Sc6P3Se2S in C2/m, no. 12 was studied in r2SCAN, where its dNN(Sc–P) equals 2.59 Å, its dNN(Sc–S) equals 2.71 Å and its dNN(Sc–Se) equals 2.76 Å.
Ba3MgAg3 in C2/m, no. 12 was studied in r2SCAN, where its dNN(Mg–Ag) equals 2.86 Å, its NN Ag–Ag separation equals 2.92 Å and its dNN(Ba–Ag) equals 3.43 Å.
Within r2SCAN+rVV10, Na3Ce2YSe6 in C2/m, no. 12 is found to have a dNN(Y–Se) of 2.88 Å, a dNN(Ce–Se) of 2.97 Å and a dNN(Na–Se) of 3.01 Å.
Cs2Te2 in Pbam was studied in r2SCAN+rVV10, where its NN Te–Te separation equals 2.80 Å and its NN Cs–Cs separation equals 3.76 Å.
Within r2SCAN+rVV10, Na6BaI8 in Fm-3m, no. 225 is found to have a dNN(Na–I) of 3.23 Å and a dNN(Ba–I) of 3.38 Å.
TlAgPuBr5 in C2/c was studied in r2SCAN+U, where its dNN(Ag–Br) equals 2.70 Å, its dNN(Pu–Br) equals 2.86 Å and its dNN(Tl–Br) equals 3.28 Å.
Within r2SCAN, HfFe2P2 in I4/mmm, no. 139 is found to have a dNN(Fe–P) of 2.17 Å and a dNN(Hf–P) of 2.85 Å.
Within r2SCAN+U, Mn2NbV3O12 in P1, no. 1 is found to have a dNN(V–O) of 1.67 Å, a dNN(Nb–O) of 1.82 Å and a dNN(Mn–O) of 2.05 Å.
La5Zr3N8 in R-3m, no. 166 was studied in r2SCAN, where its dNN(Zr–N) equals 2.32 Å and its dNN(La–N) equals 2.50 Å.
Within r2SCAN+U+rVV10, CsTlMnBr4 in P21/m, no. 11 is found to have a dNN(Mn–Br) of 2.48 Å, a dNN(Tl–Br) of 3.27 Å and a dNN(Cs–Br) of 3.51 Å.
Within r2SCAN+U, MgMo2O2(PO4)2 in P1, no. 1 is found to have a dNN(P–O) of 1.50 Å, a dNN(Mo–O) of 1.79 Å and a dNN(Mg–O) of 1.96 Å.
B2 RhBe was studied in r2SCAN, where its dNN(Rh–Be) equals 2.39 Å.
Within r2SCAN, Ti5W in P-62m, no. 189 is found to have a NN Ti–Ti separation of 2.77 Å and a dNN(Ti–W) of 2.84 Å.
Within r2SCAN, ZrZnSi in P-6m2 is found to have a dNN(Zn–Si) of 2.29 Å and a dNN(Zr–Zn) of 2.93 Å.
Within r2SCAN, ScMnNi4 in F-43m, no. 216 is found to have a NN Ni–Ni separation of 2.37 Å, a dNN(Mn–Ni) of 2.79 Å and a dNN(Sc–Ni) of 2.79 Å.
NpTa2N4 in Cmcm was studied in r2SCAN, where its dNN(Ta–N) equals 2.02 Å and its dNN(Np–N) equals 2.44 Å.
Ni3VSe2S2 in Cmm2 was studied in r2SCAN, where its dNN(V–S) equals 2.20 Å, its dNN(Ni–S) equals 2.23 Å and its dNN(V–Se) equals 2.33 Å.
Within r2SCAN+rVV10, C10H16N2S2 in C2/c, no. 15 is found to have a dNN(C–H) of 1.09 Å, a dNN(C–N) of 1.33 Å and a dNN(C–S) of 1.67 Å.
TaNbTe4 in P1 was studied in r2SCAN+rVV10, where its dNN(Nb–Te) equals 2.67 Å and its dNN(Ta–Te) equals 2.67 Å.
Within r2SCAN+U+rVV10, InTi2I6 in C2, no. 5 is found to have a dNN(Ti–I) of 2.83 Å and a dNN(In–I) of 3.36 Å.
Within r2SCAN+U+rVV10, K2MnGeCl6 in P-1 is found to have a dNN(Mn–Cl) of 2.51 Å, a dNN(Ge–Cl) of 2.63 Å and a dNN(K–Cl) of 3.13 Å.
Within r2SCAN+rVV10, Rb2TcI2Br4 in C2/m, no. 12 is found to have a dNN(Tc–Br) of 2.52 Å, a dNN(Tc–I) of 2.74 Å and a dNN(Rb–Br) of 3.66 Å.
Within r2SCAN, W2Fe3Ga2 in R3m, no. 160 is found to have a dNN(Fe–Ga) of 2.42 Å and a dNN(W–Fe) of 2.42 Å.
Within r2SCAN, magnesium orthotitanate in Pbam, no. 55 is found to have a dNN(Ti–O) of 1.96 Å and a dNN(Mg–O) of 2.02 Å.